Computed values

Formula; Symmetry; Case; Method; Result; experiment
V2AlC MAX phase; P63/mmc; P substituting for C, 1 in 8; r²SCAN; "cell length a 2.928 Å; c-axis lattice parameter 13.14 Å; ⟨d⟩ from the doped site to its 6 NNs 2.172 Å; change in cell volume per atom 3.181 %"; -
Mn3Sn; P63/mmc, hexagonal; -; GGA-PBE; "cell length a 5.447 Å; c-axis lattice parameter 4.313 Å; theoretical density 8.498 g/cm3; average nearest-neighbor distance 2.529 Å; min. internuclear distance 2.463 Å"; a = 5.665, c = 4.533 Å (Ni3Sn (D0_19) type, Mn-saturated at 490-640 C, X-ray diffraction)
TiN; -; S replacing N (S_N), doped with 12.5% sulfur; GGA-PBE; "cell length a 4.352 Å; ⟨d⟩ from the doped site to its 6 NNs 2.357 Å; change in cell volume per atom 7.551 %"; -
ScZrGa2Ge2; Amm2, orthorhombic; -; r²SCAN; "cell length a 3.968 Å; unit-cell parameter b 3.893 Å; c-axis lattice parameter 13.89 Å"; -
Li2TaNbO6; R3; Zr substituting for Ta, 1 in 4; GGA-PBEsol; "cell length a 5.149 Å; c-axis lattice parameter 13.88 Å; ⟨d⟩ from the doped site to its 6 NNs 2.080 Å; change in cell volume per atom 1.214 %"; -
In2GaAsSb2; P3m1, trigonal; -; GGA-PBE; "cell length a 4.491 Å; c-axis lattice parameter 11.00 Å"; -
Tl6Sb5Bi; P-4m2, tetragonal; Cd replacing Tl (Cd_Tl) (site 2 of 3), substitution level 1/12; GGA-PBE; "cell length a 4.807 Å; c-axis lattice parameter 20.43 Å; ⟨d⟩ from the doped site to its 4 NNs 2.856 Å; change in cell volume per atom -1.254 %"; -
BaSr4; R-3m, rhombohedral; -; GGA-PBEsol; "cell length a 4.221 Å; c-axis lattice parameter 51.73 Å"; -
AlSb; P3m1; Sn substituting for Sb, under -0.75% of biaxial strain in the (0001) plane, 1 in 18; GGA-PBEsol; "cell length a 4.317 Å; c-axis lattice parameter 7.172 Å; ⟨d⟩ from the doped site to its 4 NNs 2.632 Å; change in cell volume per atom 0.261 %"; -
SrLiFeO3; P2/m, monoclinic; F replacing O (F_O) (site 4 of 4), doped with 16.7% fluorine; GGA-PBEsol; "cell length a 5.953 Å; unit-cell parameter b 3.486 Å; c-axis lattice parameter 7.745 Å; ⟨d⟩ from the doped site to its 2 NNs 1.992 Å; change in cell volume per atom -0.147 %"; -
ZrTiO4; P21/m, monoclinic; -; GGA-PBEsol; "cell length a 6.194 Å; unit-cell parameter b 3.849 Å; c-axis lattice parameter 9.369 Å"; -
GaAl2B2N5; R3m, rhombohedral; -; GGA-PBE; "cell length a 2.940 Å; c-axis lattice parameter 36.07 Å"; -
Ta2Mo2S5Te3; Cm, monoclinic; In replacing Mo (In_Mo) (12-fold site), doped with 12.5% indium; PBE+D3(BJ); "cell length a 26.25 Å; unit-cell parameter b 3.342 Å; c-axis lattice parameter 5.774 Å; ⟨d⟩ from the doped site to its 2 NNs 2.535 Å; change in cell volume per atom 1.467 %"; -
Al4P3As; R3m, rhombohedral; Ge replacing Al (Ge_Al) (site 3 of 4), substitution level 1/16; GGA-PBE; "cell length a 3.939 Å; c-axis lattice parameter 38.48 Å; ⟨d⟩ from the doped site to its 4 NNs 2.438 Å; change in cell volume per atom 0.193 %"; -
Nb4As3P; C2, monoclinic; -; r²SCAN; "cell length a 4.847 Å; unit-cell parameter b 11.68 Å; c-axis lattice parameter 4.847 Å"; -
ZrTi2N3; P-3m1, trigonal; Nb replacing Zr (Nb_Zr), substitution level 1/4; GGA-PBEsol; "cell length a 3.048 Å; c-axis lattice parameter 7.485 Å; ⟨d⟩ from the doped site to its 6 NNs 2.217 Å; change in cell volume per atom -1.079 %"; -